Q: What does r2SCAN give for orthorhombic YScSi3N4O3 in #35 (remark: doubtful: it includes the strain energy of another functional's geometry)?
A: The ΔH_mix relative to Y2Si3N4O3 (P-421m) and Sc2Si3N4O3 (P-421m) is 3.279 meV atom⁻¹.